Calculated properties

Q: What does WC give for NiCo4Ru(1 1 0) (Amm2, #38) (4.3 Å thick film)?
A: The work function φ is 4.3 eV.

Q: What does PET-MAD-S 1.6 (machine-learned potential) give for Pt7Rh2 (P-31m, #162)?
A: The second-order elastic constant C44 is 55.60 GPa, the ν_VRH is 0.379, the v_L (polycrystal) is 3.961 km/s, the isotropic aggregate V_S is 1.751 km/s and the Debye temperature (elastic) is 238.4 K.

Q: What does r²SCAN give for Y substituting for Hf in HfO2 (Pca21) (6.25% Y)?
A: The cell spin magnetic moment is 0.998 μB and the max. atomic spin moment m_s is 0.092 μB.

Q: What does PBEsol give for Br substituting for Se (6-fold site) in CsCuZrSe3 (Cmcm) (1 in 18)?
A: The calculated largest energy gap near the Fermi level is 0.260 eV and the calculated occupied-unoccupied gap is 0.000 eV.